Calculated properties

When wet-chemical scission of the organosilicate low-k model compound Si(OSiH$_{3}$)$_{2}$(OH)–CH$_{3}$ at its Si–C bond by two molecules of HF in aqueous medium (extra explicit H2O: 3, etchant: 1 mol/L, preassociated, mechanism: associative) is calculated with LC-ωPBE-D3(BJ)/SMD//B3LYP-D4 (remark: this method missed its lab check), the Gibbs energy barrier at 25 °C (largest rise from the reactants or any minimum reached first) is 177.4 kJ/mol and the log10 of the Eyring rate per bond in s⁻¹ (25 °C, 1 mol/L of preassociated etchant) is -18.3.
We ran LC-ωPBE-D3(BJ)/SMD//B3LYP-D4 on the cleavage of the Si–O bond by HF in water for the Si(OH)$_{2}$F-OSi(OH)$_{3}$ cluster model of SiO$_{2}$ (associative alternative to the lowest reaction path identified, at 1 M etchant with 6 more explicit waters) (remark: this method missed its lab check) and found that its Gibbs energy barrier at 25 °C (largest rise from the reactants or any minimum reached first) is 43.6 kJ/mol.
We ran ωB97M-V/C-PCM//B3LYP-D4 on the aqueous cleavage of the Si-O bond of Si(OH)2F-OH by H3PO4 with H3O⁺ (3 further explicit waters, etchant at 1 mol/L, its parts already together, associative path) (remark: this method missed its lab check) and found that its Gibbs energy barrier at 25 °C (largest rise from the reactants or any minimum reached first) is 57.9 kJ/mol and its log10 of the Eyring rate per bond in s⁻¹ (25 °C, 1 mol/L of preassociated etchant) is 2.7.
We ran ωB97M-V/SMD//B3LYP-D4 on the aqueous oxidation of the Si-H bond of SiH(SiH3)(OH)-H (a cluster model of silicon) by HO2⁻ (3 further explicit waters, etchant at 1 mol/L, multistep oxidation) (remark: this method missed its lab check; probably too high, as this functional overestimates saddles with a long O-O bond) and found that its Gibbs energy barrier at 25 °C (largest rise from the reactants or any minimum reached first) is 60.9 kJ/mol, its log10 of the Eyring rate per bond in s⁻¹ (25 °C, 1 mol/L of etchant) is 2.1 and its log10 of the second-order Eyring rate constant per bond in L mol⁻¹ s⁻¹ (25 °C, dilute limit) is 3.5.
When the cleavage of the Ge–O bond by H$_{3}$PO$_{4}$ in water for the Ge(SiH$_{3}$)$_{3}$-OH cluster model of SiGe (reactants plus 3 explicit H2O, etchant conc. 1 M, direct non-adduct route) is calculated with ωB97M-V/SMD//B3LYP-D4 (remark: this method missed its lab check), the Gibbs energy barrier at 25 °C (largest rise from the reactants or any minimum reached first) is 50.3 kJ/mol, the log10 of the Eyring rate per bond in s⁻¹ (25 °C, 1 mol/L of etchant) is 4.0 and the log10 of the second-order Eyring rate constant per bond in L mol⁻¹ s⁻¹ (25 °C, dilute limit) is 4.0.
We ran PBE0-D3(BJ)/SMD//B3LYP-D4 on Si-Si scission by F⁻(aq) (Si model cluster: SiH$_{2}$(SiH$_{3}$)-SiH$_{3}$) (4 additional explicit H₂O, etchant at 1 mol L⁻¹, associative reaction path) (remark: this method missed its lab check) and found that its Gibbs energy barrier at 25 °C (largest rise from the reactants or any minimum reached first) is 111.5 kJ/mol and its log10 of the Eyring rate per bond in s⁻¹ (25 °C, 1 mol/L of etchant) is -6.7.
We ran PBE0-D3(BJ)/SMD//B3LYP-D4 on Si–O bond cleavage by aqueous HF$_{2}$⁻ in the low-k organosilicate cluster model Si(CH$_{3}$)(OH)$_{2}$-OSiH$_{3}$ (2 additional explicit H₂O, etchant at 1 mol L⁻¹, associative reaction path) (remark: this method missed its lab check) and found that its Gibbs energy barrier at 25 °C (largest rise from the reactants or any minimum reached first) is 59.9 kJ/mol and its log10 of the Eyring rate per bond in s⁻¹ (25 °C, 1 mol/L of etchant) is 2.3.
When the aqueous oxidation of the Si-As bond of SiH2(OH)-AsH2 (a cluster model of arsenic-doped silicon) by H2O2 with F⁻ (nonconcerted oxidation, 3 additional explicit H₂O, 1 M preformed etchant complex) is calculated with PBE0-D3(BJ)/SMD//B3LYP-D4 (remark: this method missed its lab check), the Gibbs energy barrier at 25 °C (largest rise from the reactants or any minimum reached first) is 65.5 kJ/mol and the log10 of the Eyring rate per bond in s⁻¹ (25 °C, 1 mol/L of preassociated etchant) is 1.3.
When the aqueous reaction Si(NH$_{2}$)$_{2}$F-NHSiH$_{3}$ + OH⁻ (Si–N scission, SiN_x cluster model) (associative alternative to the lowest reaction path identified, at 1 M etchant with 6 more explicit waters) is calculated with ωB97M-V/SMD//B3LYP-D4 (remark: this method missed its lab check; ωB97M-V's Si-N barriers are far below those from measured etch rates), the Gibbs energy barrier at 25 °C (largest rise from the reactants or any minimum reached first) is 45.3 kJ/mol.
When Si–O bond cleavage in Si(C$_{2}$H$_{5}$)(CH$_{3}$)$_{2}$-OSiH$_{3}$ (silylated oxide or low-k film cluster model) by HF$_{2}$⁻ in aqueous solution (extra explicit waters: 3, etchant: 1 M, mechanism: direct (no adduct), path: alternative to the lowest found) is calculated with LC-ωPBE-D3(BJ)/SMD//B3LYP-D4 (remark: this method missed its lab check), the Gibbs energy barrier at 25 °C (largest rise from the reactants or any minimum reached first) is 96.8 kJ/mol.
When the aqueous cleavage of the Ge-O bond of GeH(GeH3)2-OH (a cluster model of germanium) by OH⁻ (3 further explicit waters, etchant at 1 mol/L, associative path) is calculated with PBE0-D3(BJ)/SMD//B3LYP-D4 (remark: this method missed its lab check), the Gibbs energy barrier at 25 °C (largest rise from the reactants or any minimum reached first) is 38.8 kJ/mol and the log10 of the Eyring rate per bond in s⁻¹ (25 °C, 1 mol/L of etchant) is 6.0.
When Ge–Ge bond scission in the Ge model cluster GeH$_{2}$(GeH$_{3}$)–GeH$_{3}$ by F⁻(aq) (reactants plus 2 explicit H2O, etchant conc. 1 M, direct non-adduct route) is calculated with PBE0-D3(BJ)/SMD//B3LYP-D4 (remark: this method missed its lab check; ωB97M-V's barriers for Ge and SiGe are far above those from measured etch rates), the Gibbs energy barrier at 25 °C (largest rise from the reactants or any minimum reached first) is 146.1 kJ/mol and the log10 of the Eyring rate per bond in s⁻¹ (25 °C, 1 mol/L of etchant) is -12.8.